DFT results

- hexagonal lanthana in No. 164, point defect Y_{La}, charge -1, spin 1/2, about Cs symmetry, nucleus: La with 7 O at 2.32 to 2.75 Å, 3.87 Å from the atom with the most spin: DD-PBE0 on HSE06 geometries (remark: hardly checked against measurements for such a metal; the defect's images may have set the spin's place; the orbital term is left out, and may be large; the isotropic part lacks core polarization) isotropic ¹³⁹La hyperfine coupling a 14.7 MHz, axial ¹³⁹La hyperfine coupling b (A∥ = a + 2b) 0.35 MHz